{"formula": "tetragonal O4TaTi", "sg": "I41md, tetragonal", "xc": "GGA-PBEsol", "density of states within about 0.4 eV of the Fermi level [states/eV per atom]": 0.463, "spin polarisation near the Fermi level [%]": 58.13, "largest spin moment on one atom [μB]": 0.659}
{"formula": "orthorhombic IrSiTa", "sg": "Pnma, orthorhombic", "case": "substitutional Pd impurity at the Ir site, 1 in every 8 substituted", "xc": "MS2", "density of states within about 0.4 eV of the Fermi level [states/eV per atom]": 0.325}
{"formula": "orthorhombic barium fluoride(001) surface", "case": "12.0 Å slab", "xc": "HSE03", "ionization energy [eV]": 8.08}
{"formula": "trigonal CdSe2Zn(11-20) surface", "sg": "P3m1, trigonal", "case": "8.2 Å slab", "xc": "GGA-PBE", "remark": "doubtful: it includes the strain energy of another functional's geometry", "surface energy [J/m²]": 0.27}
{"formula": "trigonal Al2Ni3Ti(11-20) surface", "sg": "P-3m1, trigonal", "case": "8.2 Å slab", "xc": "GGA-PBE", "work function [eV]": 4.49}
{"formula": "monoclinic CMoV", "sg": "Cm, monoclinic", "case": "ε_biaxial = +1%, strain plane (11-20)", "xc": "r²SCAN", "density of states within about 0.4 eV of the Fermi level [states/eV per atom]": 0.499}
{"formula": "cubic perovskite cesium cadmium fluoride", "sg": "Pm-3m, cubic", "xc": "PBE+D3(BJ)", "calculated widest gap near the Fermi level [eV]": 3.379, "calculated gap between filled and empty levels [eV]": 3.379}
{"formula": "orthorhombic Cs2I6LiSb", "sg": "Amm2, orthorhombic", "xc": "r²SCAN+D3(BJ)", "remark": "doubtful: it includes the strain energy of another functional's geometry", "formation energy [eV per atom]": -1.33}